Within r²SCAN+rVV10, the reaction O-H* + HfCp(OMe)3 → O-Hf(C5H5)(OMe)2* + MeOH (HfCp(OMe)3 = (cyclopentadienyl)trimethoxohafnium) at a full inhibitor layer of (dimethylamino)trimethylsilane (bound by SiMe3(NMe2) + H* → SiC3H9* + C2H7N; 2.8 per nm²), less one molecule per cell, on a-SiO2 with a surface OH coverage of 4.1 per nm² (A = 1.45 nm² per cell) (remark: one patch of a glass that a learned potential made; the slab has a lower form) is found to have a reacting H-O distance at the transition state (shorter of two) of 1.10 Å, a reacting H-O distance at the transition state (longer of two) of 1.34 Å, a reacting Hf-O distance at the transition state (shorter of two) of 2.11 Å and a reacting Hf-O distance at the transition state (longer of two) of 2.34 Å.